DFT results

compound; symmetry; system; method; remark; A_iso(²⁹Si) [MHz]; axial spin-dipolar term b of the ²⁹Si A-tensor (A∥ = a_iso + 2b) [MHz]
silicon; -; complex formed by the Si self-interstitial and a substitutional Ge dopant, charge -1, spin 1/2, about Cs symmetry, nucleus: Si with 4 Si at 2.35 to 2.37 Å, 5.24 Å from the atom with the most spin, mean of 2 alike; r2SCAN on HSE06 geometries; "probably depends on the cell's size; sensitive to the k-mesh; rough, as it's sensitive to the k-mesh; the isotropic part lacks core polarization"; -6.03; -1.69
zinc-blende SiGe; F-43m; B on Ge's site next to interstitial H, an ordered alloy, charge -1, spin 1/2, about C3v symmetry, nucleus: Si with 4 Ge at 2.40 to 2.41 Å, 6.79 Å from the atom with the most spin, mean of 3 alike; PBEsol on HSE06 geometries; "this charge is never the stable one; probably depends on the cell's size; rough, as it's sensitive to the k-mesh; the isotropic part lacks core polarization"; -10.5; -0.05
sinoite (disilicon dinitride oxide); -; N on the O site, charge +1, spin 1, about Cs symmetry, nucleus: Si with 1 O at 1.62 Å and 3 N at 1.71 to 1.74 Å, 4.17 Å from the atom with the most spin, mean of 2 alike; HSE; "HSE06, which gave the structure, may spread the hole too far; the isotropic part lacks core polarization"; -2.22; -0.37
beta-silicon nitride; -; complex formed by an interstitial H atom and a missing N atom, charge -3, spin 1/2, on the N site with 3 Si at a mean 1.74 Å, about Cs symmetry, nucleus: Si with 4 N at 1.71 to 1.75 Å, 5.01 Å from the atom with the most spin, mean of 2 alike; r2SCAN on HSE06 geometries; the isotropic part lacks core polarization; -64.7; -2.63
4H-silicon carbide; -; complex formed by a missing Si atom and a F-on-C substitution, 4H polytype, charge +1, spin 1, on the hexagonal site of Si and the quasi-cubic site of C, about Cs symmetry, nucleus: Si with 4 C at 1.83 to 1.91 Å, 1.83 Å from the atom with the most spin, mean of 2 alike, the lower in isotropic coupling's size of 2 such; PBEsol on HSE06 geometries; the isotropic part lacks core polarization; 9.17; -0.29
alpha-quartz silica; P3221; silicon–oxygen divacancy, charge +1, spin 1/2, about C1 symmetry, nucleus: Si with 4 O at 1.60 to 1.64 Å, 4.33 Å from the atom with the most spin; r2SCAN on HSE06 geometries; "this charge is never the stable one; the isotropic part lacks core polarization"; 2.08; -0.27